Computed values

r2SCAN+SOC run on orthorhombic HfPt3Zr4N2 (Fmmm, No. 69) finished: ΔHf = -0.53 eV/atom
GLLB-SC run on orthorhombic Al2B3N5 (Imm2, No. 44), +2% biaxial strain in the (001) plane, other dimensions held finished: calculated Eg = 5.41 eV
HISS run on rhombohedral ZnCN2 (R-3m, No. 166) finished: calculated direct gap Eg,dir = 5.445 eV
PET-OMAD-S (machine-learned potential) run on CuAu-ordered CuAlSe2 (P-4m2, No. 115) (remark: without LO-TO splitting) finished: highest optical phonon frequency at Γ = 381 1/cm
TPSS run on trigonal ScInAlN3 (P3m1, No. 156), -2.25% uniaxial strain along [1-100] finished: strain energy = 6.118 meV/atom, σ (uniaxial, tension positive) = -7.788 GPa
BLYP run on tetragonal TaCuSi2 (P4/nmm, No. 129) (remark: doubtful: it includes the strain energy of another functional's geometry) finished: ΔHf = -0.11 eV/atom
HSE06 hybrid DFT run on tetragonal AlGaTe5 (I-4, No. 82) (remark: doubtful: it includes the strain energy of another functional's geometry) finished: alloy formation enthalpy from the I4/m parent compounds Ga2Te5 and Al2Te5 = 0.727 meV/atom
PET-OMat-S (machine-learned potential) run on BaTaP2 (R-3m) finished: C44 = 71.68 GPa, Poisson's ratio (Voigt–Reuss–Hill average) = 0.247, longitudinal sound speed in the polycrystalline material = 4.658 km s⁻¹, isotropic aggregate VS = 2.699 km s⁻¹, θD^el = 315.4 K
PET-OMat-S+D3(BJ) (machine-learned potential) run on In2Ga3AsBi4 (R3m) (remark: without LO-TO splitting) finished: highest optical phonon frequency at Γ = 229 1/cm
HSE06 hybrid DFT run on HfRu2B2 (I4/mmm), at 4 GPa finished: volume per atom = 11.8 A^3/atom
DFT (PBEsol) run on tetragonal Na3ReO4 (I-42m, No. 121) finished: total (electronic + ionic) dielectric constant = 9.0
rVV10 run on MoPtS3Te (P3m1) (remark: without LO-TO splitting) finished: highest optical phonon frequency at Γ = 324 1/cm
PBEsol+DMFT run on cubic MnRh2Sb (Fm-3m, No. 225), on the lattice of MnCo2Sb finished: max. long-lived d moment (PM state) = 3.676 μ_B, maximum instantaneous local moment of a d shell = 3.801 μ_B
r2SCAN meta-GGA run on Ba2RuTlO6 (Fm-3m), on the lattice of Ba2RuAlO6 finished: lowest q = 0 optical phonon frequency ν_opt (minus sign if imaginary) = -115.2 1/cm
DFT-LDA run on hexagonal InAl3S4 (P63mc, No. 186) finished: calculated direct gap Eg,dir = 1.958 eV
r2SCAN meta-GGA run on monoclinic RuPSe (P21/c, No. 14) finished: ρ = 7.116 g/cm3, average distance from each atom to its closest neighbor = 2.393 angstrom, unit-cell edge length a = 5.936 angstrom, b-axis length = 5.949 angstrom, c lattice constant = 6.016 angstrom, lattice angle β of the conventional cell = 112.0 deg [experiment: density = 7.14 g/cm³ (arsenopyrite type, 298 K, X-ray density)]
HSE06 hybrid DFT run on Hf2V2N3 (Imm2) (remark: doubtful: it includes the strain energy of another functional's geometry) finished: ΔHf = -1.19 eV/atom
DFT (PBEsol) run on ZnLa2SiO6 (R-3) finished: C33 = 327.6 GPa, C44 = 64.19 GPa, Poisson's ratio (Voigt–Reuss–Hill average) = 0.359, longitudinal sound speed in the polycrystalline material = 6.071 km s⁻¹, isotropic aggregate VS = 2.846 km s⁻¹, θD^el = 427.3 K
HSE06 hybrid DFT run on Cs3AgAuCl2Br3 (I4mm) (remark: doubtful: the cell and its end members may not have kept one structure) finished: alloy formation enthalpy from the I4/mmm parent compounds Cs3Ag2Cl2Br3 and Cs3Au2Cl2Br3 = 0.924 meV/atom
TASK run on tetragonal YSF (P4/nmm, No. 129) finished: calculated Eg = 3.41 eV
HSE06 hybrid DFT run on Y2Co3Al (R-3m) finished: density of states within about 0.4 eV of the Fermi energy = 0.371 states/eV per atom, max. Γ phonon freq. (computed cell) = 377.9 1/cm
r2SCAN meta-GGA run on cubic La3AlO (Pm-3m, No. 221) finished: volume per atom = 25.5 A^3/atom
r2SCAN meta-GGA run on monoclinic CdSbO2I (P21/m, No. 11) finished: lowest q = 0 optical phonon frequency ν_opt (minus sign if imaginary) = 41.42 1/cm
RS-DDH run on Mg4TaPN6 (Cm) finished: calculated Eg = 4.43 eV